Crystal & Space group & Functional & Result \\
\hline
NiPtTe2 & P3m1 & r2SCAN+rVV10 & plasma frequency 4.78 eV; rms Fermi velocity ⟨v_F²⟩^(1/2) 5.76 ×10⁵ m/s; electrical resistivity times electron MFP 12.8 ×10⁻¹⁶ Ω m²; ħω_p,min 3.28 eV; highest plasma frequency ω$_p$ in any direction 5.37 eV; best-axis ρλ 10.4 ×10⁻¹⁶ Ω m² \\
half-Heusler TiPtSn & F-43m & GW (G₀W₀@r2SCAN) & theoretical minimum vertical gap between the valence and conduction bands 1.70 eV; Z$_{VBM}$ 0.71; QP weight at the CBM 0.71; theoretical band gap including spin-orbit coupling 0.87 eV; theoretical minimum direct band gap with spin-orbit coupling 1.61 eV \\